DFT results

compound; symmetry; system; method; remark; minimum optical phonon frequency ω_min at the Γ point (imaginary modes negative) [1/cm]
Rb₃Ag₂AuCl₆; C2/m; on the lattice of K3Ag2AuCl6; r²SCAN; -; -33.15
LuO₂; P1̄; on the lattice of LaO2; r²SCAN; doubtful: a control may not isolate what it is meant to, or may not be quite as described; -95.93
Cs₄BeAs₂; R3̄m; -; HSE; -; 31.55
ordered Sn₀.₄Si₀.₁Ge₀.₅; Imm2; -3% biaxial strain in the (010) plane; r²SCAN; -; 37.26